Computed values

When GaSi₆P (R3m) is calculated with r2SCAN, the volume is 20.1 Å³ per atom.

We ran r2SCAN on Pd₂₉Se₄ (P4̄2m) and found that its volume is 16.6 Å³ per atom.

When Ca₄H₈N₂ (C2/m) is calculated with r2SCAN, the volume is 11.7 Å³ per atom.

We ran r2SCAN on VGeSi (P3₂12) and found that its volume is 13.5 Å³ per atom.

When BeW₄B₄ (C2/m) is calculated with r2SCAN, the volume is 10.1 Å³ per atom.

When Ba₃O₂Te (Immm) is calculated with r²SCAN+rVV10, the volume is 28.4 Å³ per atom.

When Pr₄Sr₃O₉ (P3̄m1) is calculated with r2SCAN, the volume is 16.6 Å³ per atom.

We ran r²SCAN+rVV10 on Mn₃PtO₁₂H₈ (P1̄) and found that its volume is 7.8 Å³ per atom.

When Co₇SrF₁₆ (Fm3̄m) is calculated with r²SCAN+U, the volume is 11.0 Å³ per atom.

When Th7Co4Ge2Si7 (P21/m) is calculated with r2SCAN, the volume is 20.6 Å³ per atom.

We ran r²SCAN+rVV10 on Cd₂SiAs₂Br₂ (I4̄2d) and found that its volume is 27.1 Å³ per atom.

We ran r2SCAN on CrAg₃F₆ (C2/c) and found that its volume is 13.5 Å³ per atom.

We ran r2SCAN on Fe2IrAl2 (I4/mmm) and found that its volume is 12.8 Å³ per atom.

We ran r2SCAN on ScNbN (P4/nmm) and found that its volume is 13.9 Å³ per atom.

We ran r2SCAN on ThBePO₄N (P2₁/c) and found that its volume is 11.5 Å³ per atom.

When CoMnSc (Imma) is calculated with r2SCAN, the volume is 15.0 Å³ per atom.

We ran r²SCAN+rVV10 on Sc4AsS4 (I4/m) and found that its volume is 20.0 Å³ per atom.

We ran r2SCAN on SnAl₃Au₂ (R3̄m) and found that its volume is 19.9 Å³ per atom.

When Bi₃YK₄S₈ (R3̄m) is calculated with r²SCAN+rVV10, the volume is 26.2 Å³ per atom.

We ran B3LYP on NdCu16Zn7AlGe7S32 (Cm) and found that its volume is 20.2 Å³ per atom.

When TaBe₂N₃ (Cmc2₁) is calculated with r2SCAN, the volume is 9.5 Å³ per atom.

We ran r²SCAN+rVV10 on NbBi₄O₇Cl₃ (Pc) and found that its volume is 16.7 Å³ per atom.

When RuNi₂Ta (Cmcm) is calculated with r2SCAN, the volume is 12.9 Å³ per atom.

We ran r2SCAN on AlCo₇ (Fm3̄m) and found that its volume is 11.1 Å³ per atom.